Compound; Symmetry; Theory; Result
As1 Cl3 O1; Pnma; r2SCAN+D4; ΔH_f -0.81 eV/atom
ordered Mg0.5Cd0.5Se0.25S0.75; Pmc21; r2SCAN+rVV10; theoretical energy gap 2.02 eV
Ba2 Cd1 O3; Cmcm; r2SCAN+rVV10; "mass per unit volume 6.53 g cm⁻³; signed distance to the hull of all other phases (positive above) 118 meV/atom; cohesive energy 4.63 eV/atom"
Ir2 S4 Sr1; Fd-3m; r2SCAN; V/N 21.4 Å3/atom
LiAcSi; P63/mmc; r2SCAN; ΔH_f -0.56 eV/atom
Ba1 K1 O6 Os1 Ti1; P4/nmm; r2SCAN+U; ΔH_f -2.48 eV/atom
Ga1 Ir1 Mn1; P63/mmc; r2SCAN; "mass per unit volume 12.19 g cm⁻³; signed distance to the hull of all other phases (positive above) 23 meV/atom; cohesive energy 4.84 eV/atom; electronic density of states at the Fermi level N(E_F) 0.41 per eV per atom"
Ca2CrSbO6; P21/c; PBEsol+DMFT at 600 K, paramagnetic; "largest equal-time local moment ⟨m_z²⟩^(1/2) from dynamical mean-field theory (DMFT) 3.07 Bohr magnetons; largest screened local moment along one axis from paramagnetic DMFT 2.9 Bohr magnetons; paramagnetic DFT+DMFT gap 2.3 eV"
Cl6 Cs2 K1 Lu1; Fm-3m; r2SCAN+rVV10; V/N 33.0 Å3/atom
Sr2HfZrO6; C2/m; r2SCAN; "mass per unit volume 6.51 g cm⁻³; signed distance to the hull of all other phases (positive above) 4 meV/atom; cohesive energy 6.89 eV/atom"
La4 N2 Se3; C2/c; PBE; ΔH_f -1.85 eV/atom
TiNbC; P3m1; r2SCAN+rVV10; magnetic moment per atom 0.22 μB per atom